Computed values

Crystal; Space group; System; experiment; Functional; Remark; Result
TaWTi2C4; P3m1; -; -; PET-OMat-S (machine-learned potential); doubtful: the cell is unstable against strain in DFT; "shear modulus (Hill average) 77.30 GPa; Young's modulus (Hill average) 211.0 GPa; elastic constant C11 464.3 GPa; elastic constant C12 139.6 GPa; elastic constant C13 124.0 GPa; elastic constant C33 665.7 GPa"
PbC2N2S2; C2/c; -; -; r2SCAN; -; static permittivity 25.0
BaSi6N8O; Imm2; (001) plane strained biaxially by -3.6%; -; r2SCAN; -; "longest distance from Ba to its first shell of neighbours 2.798 Å; strain normal to the (001) plane 1.571 %"
BaSbO3; R3; constrained to the BaBiO3 lattice; -; MACE-MPA-0 (machine-learned potential); -; lowest optical phonon at the zone centre (negative if imaginary) -122.4 cm⁻¹
AgAlSiO4; I-4; -; -; PBEsol; -; mean electron mass 0.44 electron masses
AgCu6Si; P-6m2; -; -; r2SCAN; -; calculated band gap 0.00 eV
GePb2Te3; P-3m1; under 2 GPa; -; WC; -; calculated smallest direct gap 0.526 eV
ScInN2; I41/amd; -; -; r2SCAN+rVV10; doubtful: it includes the strain energy of another functional's geometry; energy of formation -1.12 eV per atom
YLuPdZnO6; R3; -; -; HSE06; -; "density 7.530 g/cm³; mean distance to the nearest neighbour 2.032 Å; lattice constant a 5.529 Å; lattice constant c 13.29 Å; mean distance from Y to its 6 nearest neighbours 2.331 Å; mean distance from Lu to its 6 nearest neighbours 2.276 Å"
CsCl-type FeSi; -; under 6 GPa; FeSi (phase not stated) at ambient pressure: Debye temperature = 680 K (from elastic constants, calculated from measured elastic constants); r2SCAN; -; "elastic constant C44 128.5 GPa; Poisson's ratio (Hill average) 0.289; longitudinal speed of sound in a polycrystal 8.392 km/s; transverse speed of sound in a polycrystal 4.572 km/s; elastic Debye temperature 706.1 K"
half-Heusler LiMgBi; -; -; band gap = 0.4 eV (antifluorite type); GW (G₀W₀@PBE); -; calculated smallest direct gap 1.187 eV
PbSiC; Cm; -; -; HSE06; -; volume 22.5 Å³ per atom
HfV3C2N2; Pmmm; -; -; HSE12; -; density of states within about 0.2 eV of the Fermi level 0.185 states/eV per atom
LiRuCl6; P-1; -; -; optPBE-vdW; -; largest spin moment on one atom 1.609 μB
CuAlCl4; I-4; -; -; HSE06+BSE; -; "binding energy of the lowest direct exciton 1.405 eV; energy of the lowest bright exciton 3.290 eV; refractive index at 589 nm with excitons 1.781"
Pb2NiN2; I4/mmm; constrained to the Ca2NiN2 lattice; -; r2SCAN; -; "density of states within about 0.4 eV of the Fermi level 0.758 states/eV per atom; highest zone-centre vibration of the computed cell 497.3 cm⁻¹"
ErPdBi; F-43m; -; -; r2SCAN; -; "density of states within about 0.2 eV of the Fermi level 2.537 states/eV per atom; mean Fermi velocity 0.430 10⁵ m/s; spin polarisation near the Fermi level -95.89 %; largest spin moment on one atom 2.817 μB"
Ta8Al; I4/mmm; -1% biaxial strain in the (001) plane; -; r2SCAN; without LO-TO splitting; top optical phonon 322 cm⁻¹
Cd2Be4SOTe4; C2; -; -; M05-2X; -; calculated band gap 3.80 eV
K2RuO2Cl4; I4/mmm; -; -; TASK; -; calculated smallest direct gap 1.899 eV
PdAuO2; R-3m; -; -; LDA; -; calculated band gap 0.00 eV
Cu4As; I4/m; uniaxial strain ∥ [110]: +2.4%, transverse dimensions constant; -; r2SCAN; -; "density of states within about 0.2 eV of the Fermi level 0.294 states/eV per atom; energy relative to the unstrained cell 3.865 meV/atom; uniaxial stress, positive in tension 3.864 GPa"
Ru2TaNbN4; P3m1; -; -; HSE06; -; calculated band gap 0.00 eV
K4PdPtH4; Cmmm; -; -; r2SCAN; -; "density 3.741 g/cm³; mean distance to the nearest neighbour 2.121 Å; lattice constant a 5.804 Å; lattice constant b 12.17 Å; lattice constant c 5.804 Å; mean distance from the K site to its 5 nearest neighbours 2.879 Å"